DFT results

At the SOGGA level, Sr6Sn2O in P-3m1 shows an energy of formation of -1.00 eV per atom. According to SevenNet-l3i5 (machine-learned potential), Sc4Au2TlCd in P4/mmm (1 + 1 superlattice) has an elastic constant C44 of 25.80 GPa, a Poisson's ratio (Hill average) of 0.376, a longitudinal speed of sound in a polycrystal of 3.311 km/s, a transverse speed of sound in a polycrystal of 1.474 km/s and an elastic Debye temperature of 177.6 K. According to LDA, SrCaMgGa7 in P-4m2 (2 + 2 superlattice) has a calculated band gap of 0.00 eV. According to MACE-MPA-0 (machine-learned potential), GaAlTiCd in #47 ((1+1) SL) has an energy of formation of -0.22 eV per atom. According to HSE06, orthorhombic Ga2Se3 in #44 has a lattice constant a of 3.865 Å, a lattice constant b of 11.70 Å, a lattice constant c of 5.665 Å, a density of 4.881 g/cm³, a mean distance to the nearest neighbour of 2.385 Å and a mean distance from Ga to its 4 nearest neighbours of 2.430 Å. At the rev-vdW-DF2 level, Ge4SeSTe2 in #6 ((2+2) SL) shows a volume of 26.3 Å³ per atom. According to BEEF-vdW, U2SbAsSe2 in #11 ((2+2) SL) has a net moment of 0.86 μB per atom. At the WC level, Fe6AlGa in P4/mmm (1 + 1 superlattice) shows a density of states within about 0.4 eV of the Fermi level of 1.013 states/eV per atom, a spin polarisation near the Fermi level of -22.67 % and a largest spin moment on one atom of 2.361 μB.